Simulation summary

r2SCAN predicts that interstitial Ag in rutile SnO2 (space group P42/mnm) (remark: the spin is unsure; a lower state may be missing) has a number of unpaired electrons per defect of charge +3 of 0.0, a number of unpaired electrons per defect of charge +2 of 1, a number of unpaired electrons per defect of charge +1 of 0.0 and an on-site magnetic moment of Ag in the +2 charge state, integrated over the PAW sphere of 0.40 μB.
r2SCAN gives argon in an interstitial position (Arᵢ) in 4H-SiC (space group P6₃mc, no. 186) (remark: the spin is unsure; a lower state may be missing) a number of unpaired electrons per defect of charge +2 of 0.0, a number of unpaired electrons per defect of charge +1 of 1, a number of unpaired electrons per defect of charge 0 of 0.0 and an on-site magnetic moment of Ar in the +1 charge state, integrated over the PAW sphere of 0.07 μB.
r2SCAN gives interstitial Cl in α-AlF3 (space group R-3c) (remark: the spin is unsure; a lower state may be missing; the guest may have taken a host atom's site) a number of unpaired electrons per defect of charge +3 of 0.0 and a number of unpaired electrons per defect of charge -1 of 0.0.
r2SCAN predicts that Ga on Si's site in alpha-quartz SiO2 (space group P3221) has a number of unpaired electrons per defect of charge 0 of 1 and a number of unpaired electrons per defect of charge -1 of 0.0.